At the r²SCAN level, hexagonal Mg2MnWN4 [P63/mmc, no. 194] shows a site magnetic moment (max.) of 2.55 Bohr magnetons, a μ_0M of 0.00 T, a magnitude of the spin polarization at the Fermi level of 0.00 % and an energy gain of the FM state over the most stable alternative spin configuration of -33 meV per magnetic atom.
At the r²SCAN level, ScMo(BO3)2 [C2/c] shows a site magnetic moment (max.) of 1.76 Bohr magnetons, a μ_0M of 0.00 T and an energy gain of the FM state over the most stable alternative spin configuration of -18 meV per magnetic atom.
According to r²SCAN+rVV10, MnFeSe2I [P2] has a site magnetic moment (max.) of 4.49 Bohr magnetons, a μ_0M of 0.00 T and an energy gain of the FM state over the most stable alternative spin configuration of -216 meV per magnetic atom.
According to r²SCAN, monoclinic Mn3Co2Ge5 [P21/m, no. 11] has a site magnetic moment (max.) of 4.03 Bohr magnetons, a μ_0M of 0.86 T, a magnitude of the spin polarization at the Fermi level of 67 % and an energy gain of the FM state over the most stable alternative spin configuration of 9 meV per magnetic atom.
At the r²SCAN+rVV10 level, CoScVS4 [C2/m] shows a site magnetic moment (max.) of 2.14 Bohr magnetons, a μ_0M of 0.00 T, a magnitude of the spin polarization at the Fermi level of 0.00 % and an energy gain of the FM state over the most stable alternative spin configuration of -123 meV per magnetic atom.
At the r²SCAN level, Fe2CoNi3B3 [Fmmm] (remark: the magnetic order is undecided) shows a site magnetic moment (max.) of 2.40 Bohr magnetons, a μ_0M of 0.95 T, a magnitude of the spin polarization at the Fermi level of 39 % and an energy gain of the FM state over the most stable alternative spin configuration of 3 meV per magnetic atom.
According to r²SCAN, orthorhombic Zr7B3 [Cmcm, no. 63] (remark: the magnetic order is undecided) has a site magnetic moment (max.) of 0.10 Bohr magnetons, a μ_0M of 0.03 T and a magnitude of the spin polarization at the Fermi level of 7 %.
At the r²SCAN level, rhombohedral Ca2Mg3CdNiS7 [R3m, no. 160] shows a site magnetic moment (max.) of 1.46 Bohr magnetons, a μ_0M of 0.00 T and an energy gain of the FM state over the most stable alternative spin configuration of -7.3 meV per magnetic atom.
At the r²SCAN+rVV10 level, hexagonal CuMgCrTe3 [P63mc, no. 186] (remark: the magnetic order is undecided) shows a site magnetic moment (max.) of 3.40 Bohr magnetons, a μ_0M of 0.22 T, a magnitude of the spin polarization at the Fermi level of 74 % and an energy gain of the FM state over the most stable alternative spin configuration of 8 meV per magnetic atom.
According to r²SCAN, rhombohedral LiRuO3 [R3c, no. 161] has a site magnetic moment (max.) of 1.49 Bohr magnetons and a μ_0M of 0.71 T.
According to r²SCAN+U, triclinic NiSi2O5 [P1, no. 1] (remark: the magnetic order is undecided) has a site magnetic moment (max.) of 1.67 Bohr magnetons, a μ_0M of 0.07 T and an energy gain of the FM state over the most stable alternative spin configuration of -74 meV per magnetic atom.
According to r²SCAN+rVV10, tetragonal Ni3BiN [I4/mmm, no. 139] has a site magnetic moment (max.) of 0.83 Bohr magnetons, a μ_0M of 0.00 T, a magnitude of the spin polarization at the Fermi level of 0.00 % and an energy gain of the FM state over the most stable alternative spin configuration of -37 meV per magnetic atom.
At the r²SCAN+rVV10 level, CsFeSe2 [C2/m] shows a site magnetic moment (max.) of 3.33 Bohr magnetons, a μ_0M of 0.00 T and an energy gain of the FM state over the most stable alternative spin configuration of -529 meV per magnetic atom.
At the HSE06 level, monoclinic Fe3O2F5 [P21/c, no. 14] shows a site magnetic moment (max.) of 4.04 Bohr magnetons, a μ_0M of 0.00 T and an energy gain of the FM state over the most stable alternative spin configuration of -172 meV per magnetic atom.
According to r²SCAN+rVV10, trigonal ScNiZn3Bi4 [P3, no. 143] (remark: the magnetic order is undecided) has a site magnetic moment (max.) of 0.17 Bohr magnetons, a μ_0M of 0.00 T, a magnitude of the spin polarization at the Fermi level of 3 % and an energy gain of the FM state over the most stable alternative spin configuration of 2 meV per magnetic atom.
According to r²SCAN+U, monoclinic Mn3TiTc2O9 [Cc, no. 9] has a site magnetic moment (max.) of 4.14 Bohr magnetons, a μ_0M of 0.00 T and an energy gain of the FM state over the most stable alternative spin configuration of -113 meV per magnetic atom.
At the r²SCAN level, hexagonal Sc3Mn3Al7Si5 [P63/mmc, no. 194] shows a site magnetic moment (max.) of 0.58 Bohr magnetons, a μ_0M of 0.00 T, a magnitude of the spin polarization at the Fermi level of 0.00 % and an energy gain of the FM state over the most stable alternative spin configuration of -6 meV per magnetic atom.
At the r²SCAN level, tetragonal Mn2Co2Al3 [I4/mmm, no. 139] shows a site magnetic moment (max.) of 3.14 Bohr magnetons, a μ_0M of 0.00 T, a magnitude of the spin polarization at the Fermi level of 0.00 % and an energy gain of the FM state over the most stable alternative spin configuration of -41 meV per magnetic atom.
At the r²SCAN+rVV10 level, monoclinic MnZrSe3 [P21/m, no. 11] shows a site magnetic moment (max.) of 4.30 Bohr magnetons, a μ_0M of 0.00 T and an energy gain of the FM state over the most stable alternative spin configuration of -188 meV per magnetic atom.
According to r²SCAN, monoclinic Fe4Co3Ni [P2/m, no. 10] has a site magnetic moment (max.) of 3.11 Bohr magnetons, a μ_0M of 2.33 T, a magnitude of the spin polarization at the Fermi level of 34 % and an energy gain of the FM state over the most stable alternative spin configuration of 25 meV per magnetic atom.
According to r²SCAN+U, tetragonal NaCuMnGeO4 [I-4, no. 82] has a site magnetic moment (max.) of 4.05 Bohr magnetons, a μ_0M of 0.00 T and an energy gain of the FM state over the most stable alternative spin configuration of -1 meV per magnetic atom.
At the r²SCAN+U level, BaNi2SiO6 [P21/m] (remark: the magnetic order is undecided) shows a site magnetic moment (max.) of 1.62 Bohr magnetons, a μ_0M of 0.00 T and an energy gain of the FM state over the most stable alternative spin configuration of -41 meV per magnetic atom.
At the r²SCAN level, MgMoO [Ima2] shows a site magnetic moment (max.) of 0.46 Bohr magnetons, a μ_0M of 0.06 T, a magnitude of the spin polarization at the Fermi level of 22 % and an energy gain of the FM state over the most stable alternative spin configuration of 7 meV per magnetic atom.
According to r²SCAN, Bi3OsO7 [P21] has a site magnetic moment (max.) of 1.15 Bohr magnetons, a μ_0M of 0.00 T and an energy gain of the FM state over the most stable alternative spin configuration of -214 meV per magnetic atom.